First-principles data

Q: What does r²SCAN give for Ta5As4 (I4/m)?
A: The crystal density is 12.00 g/cm3, the E_hull (compound itself excluded from the hull) is -13 meV atom⁻¹, the atomization energy per atom is 6.29 eV atom⁻¹ and the D(E_F) is 0.29 per eV per atom.

Q: What does r²SCAN give for Fe9Ga2Ge3Te8 (P-6m2)?
A: The resistivity scaling figure of merit ρ_0 × λ is 32.2 10⁻¹⁶ Ω m², the best-axis resistivity scaling figure of merit ρ_0 × λ is 21.7 10⁻¹⁶ Ω m² and the charge-current spin polarization P_j (majority spin positive) is 62 %.